Simulation summary

high-temperature tetragonal NbPO5, neutral vacant niobium site (VNb), cell size N_atoms = 28 by GGA-PBEsol → net spin moment of the cell 5 μB, largest spin moment on one atom 1.286 μB
2H-Au(0001), slab thickness = 21.9 Å by GGA-PBEsol → density of states within about 0.2 eV of the Fermi level 0.312 states/eV per atom
Cs2H4AsPO8 (space group Pm) by GGA-PBEsol → mean electronic relative permittivity 2.530, long-wavelength refractive index (mean over directions) 1.591
Al3In2ScN6(10-10) (space group P31m), slab thickness = 9.8 Å by PET-OMAD-S (machine-learned potential) → surface energy 1.49 J/m2
Bi2InTl (space group Pmma), magnesium at the indium position (MgIn), doped with 25% magnesium by RPBE → density of states within about 0.4 eV of the Fermi level 0.498 states/eV per atom
InCuCoSb (space group Pmn2_1) by GGA-PBE → lattice constant a 3.986 Å, lattice constant b 5.097 Å, lattice constant c 7.136 Å
LuS(10-10) (space group P6_3/mmc), slab thickness = 12.5 Å by r²SCAN → work function 3.83 eV
scheelite-type ReAgO4(001), slab thickness = 5.7 Å by SevenNet-0 (machine-learned potential) → surface energy 0.13 J/m2
4H-Ge (space group P63/mmc), (0001) surface, 13.4 Å film, hydrogen-capped by r²SCAN → surface energy relative to the bulk and H2 molecules 0.287 J/m²
2H-ScCuO2(11-20) (space group P6_3/mmc), slab thickness = 8.1 Å by GGA-PBE → electron affinity 2.11 eV
AlGa2P2Sb(100) (space group I-4m2), slab thickness = 8.1 Å by HSE06@PBE → calculated band gap 1.29 eV
SnNa3(100) (space group I4/mmm), slab thickness = 7.2 Å by GGA-PBEsol → work function 2.54 eV
Si2CGe (space group R3m), neutral carbon on the germanium site (CGe), vs. pure elements, 28 atoms/cell by PBE+D3 → defect formation energy -0.75 eV
CsCl-type RuZr, neutral zirconium on the ruthenium site (ZrRu), cell size N_atoms = 32 by GGA-PBEsol → mean outward shift of the defect site's first shell of neighbours 0.052 Å, largest shift of a host atom 0.052 Å
InN(11-20), slab thickness = 3.5 Å by GGA-PBEsol → surface energy 1.22 J/m2
Cd8S5Se3 (space group P3m1), Cl substituting for S (site 3 of 5), 1 in 15 by r2SCAN+D4 (remark: doubtful: it includes the strain energy of another functional's geometry) → substitution energy 0.65 eV